1. monoclinic CdLa2P4 in P21, no. 4: r²SCAN net magnetic moment μ 0.00 μ_B/atom
2. rhombohedral Ti3Si2N6 in R-3m, no. 166, (0001) slab: r²SCAN surface energy per unit area 0.06 J m-2
3. tetragonal BiInSmLa3As3 in P4/nmm, no. 129: r²SCAN mass per unit volume 6.83 g/cm3, ΔE vs. competing phases 43 meV atom⁻¹, density of states at the Fermi energy 0.19 per eV per atom
4. monoclinic Bi11GdGe12Te36 in C2, no. 5: r²SCAN+rVV10 (remark: the magnetic order is undecided) net magnetic moment μ 0.12 μ_B/atom